DFT results

| crystal | symmetry | case | theory | remark | result |
|---|---|---|---|---|---|
| zinc-blende ZnSe | F-43m | Sn on Zn's site, net spin 0 μB at charge +2 and 1 μB at charge +1 | r²SCAN | such values missed their lab check | reorganisation energy λ for q = +2, starting at the q = +1 equilibrium geometry 0.46 eV; Huang–Rhys factor on the q = +2 potential energy surface, starting from the q = +1 structure 21; effective harmonic phonon energy of the q = +2 potential energy curve in the +2/+1 configuration coordinate diagram 21 meV; reorganisation energy λ for q = +1, starting at the q = +2 equilibrium geometry 0.50 eV; Huang–Rhys factor on the q = +1 potential energy surface, starting from the q = +2 structure 24; effective harmonic phonon energy of the q = +1 potential energy curve in the +2/+1 configuration coordinate diagram 20 meV |
| wurtzite AlN | - | palladium at the aluminum position, net spin 3 μB at charge 0 and 2 μB at charge -1 | HISS | such values missed their lab check | reorganisation energy λ for q = 0, starting at the q = -1 equilibrium geometry 0.60 eV; Huang–Rhys factor on the q = 0 potential energy surface, starting from the q = -1 structure 7.8; effective harmonic phonon energy of the q = 0 potential energy curve in the 0/-1 configuration coordinate diagram 67 meV; reorganisation energy λ for q = -1, starting at the q = 0 equilibrium geometry 0.63 eV; Huang–Rhys factor on the q = -1 potential energy surface, starting from the q = 0 structure 8.2; effective harmonic phonon energy of the q = -1 potential energy curve in the 0/-1 configuration coordinate diagram 67 meV |
| 4H-SiC | - | complex formed by magnesium at the silicon position and a carbon-on-silicon antisite defect, on the quasi-cubic site of Si and the quasi-cubic site of Si, net spin 1 μB at charge -1 and 0 μB at charge -2 | DD-r2SCAN | such values missed their lab check | reorganisation energy λ for q = -1, starting at the q = -2 equilibrium geometry 0.43 eV; Huang–Rhys factor on the q = -1 potential energy surface, starting from the q = -2 structure 5.8; effective harmonic phonon energy of the q = -1 potential energy curve in the -1/-2 configuration coordinate diagram 67 meV; reorganisation energy λ for q = -2, starting at the q = -1 equilibrium geometry 0.47 eV; Huang–Rhys factor on the q = -2 potential energy surface, starting from the q = -1 structure 6.0; effective harmonic phonon energy of the q = -2 potential energy curve in the -1/-2 configuration coordinate diagram 74 meV |
| ZnTe | F-43m | germanium at the zinc position, net spin 0 μB at charge +2 and 1 μB at charge +1 | r²SCAN | such values missed their lab check | reorganisation energy λ for q = +2, starting at the q = +1 equilibrium geometry 0.26 eV; Huang–Rhys factor on the q = +2 potential energy surface, starting from the q = +1 structure 17; effective harmonic phonon energy of the q = +2 potential energy curve in the +2/+1 configuration coordinate diagram 14 meV; reorganisation energy λ for q = +1, starting at the q = +2 equilibrium geometry 0.29 eV; Huang–Rhys factor on the q = +1 potential energy surface, starting from the q = +2 structure 19; effective harmonic phonon energy of the q = +1 potential energy curve in the +2/+1 configuration coordinate diagram 14 meV |
| cubic CaF<sub>2</sub> | - | interstitial hydrogen atom, net spin 1 μB at charge 0 and 0 μB at charge -1 | HISS | one charge is never the lowest (negative U); such values missed their lab check | reorganisation energy λ for q = 0, starting at the q = -1 equilibrium geometry 2.21 eV; Huang–Rhys factor on the q = 0 potential energy surface, starting from the q = -1 structure 49; effective harmonic phonon energy of the q = 0 potential energy curve in the 0/-1 configuration coordinate diagram 42 meV; reorganisation energy λ for q = -1, starting at the q = 0 equilibrium geometry 2.18 eV; Huang–Rhys factor on the q = -1 potential energy surface, starting from the q = 0 structure 48; effective harmonic phonon energy of the q = -1 potential energy curve in the 0/-1 configuration coordinate diagram 42 meV |
| monoclinic HfO<sub>2</sub> | P2<sub>1</sub>/c | complex formed by fluorine at the oxygen position and barium at the hafnium position, on the O site with 3 Hf neighbours at a mean 2.08 Å, net spin 1 μB at charge 0 and 0 μB at charge -1 | r²SCAN | one charge is never the lowest (negative U); from an extrapolated curve; such values missed their lab check | reorganisation energy λ for q = 0, starting at the q = -1 equilibrium geometry 0.91 eV; Huang–Rhys factor on the q = 0 potential energy surface, starting from the q = -1 structure 39 |
| ordered Hf<sub>0.5</sub>Zr<sub>0.5</sub>O<sub>2</sub> | Pc | silicon at the hafnium position, net spin 0 μB at charge 0 and 1 μB at charge -1, in a metastable form at charge -1 | HSE06 | it has rearranged away from the named sites; such values missed their lab check | reorganisation energy λ for q = 0, starting at the q = -1 equilibrium geometry 1.08 eV; Huang–Rhys factor on the q = 0 potential energy surface, starting from the q = -1 structure 25; effective harmonic phonon energy of the q = 0 potential energy curve in the 0/-1 configuration coordinate diagram 38 meV; effective harmonic phonon energy of the q = -1 potential energy curve in the 0/-1 configuration coordinate diagram 36 meV |
| diamond cubic Si | - | complex formed by indium on a lattice site and carbon on a lattice site, net spin 1 μB at charge 0 and 0 μB at charge -1 | HISS | from an extrapolated curve; such values missed their lab check | reorganisation energy λ for q = 0, starting at the q = -1 equilibrium geometry 0.14 eV; Huang–Rhys factor on the q = 0 potential energy surface, starting from the q = -1 structure 5.8 |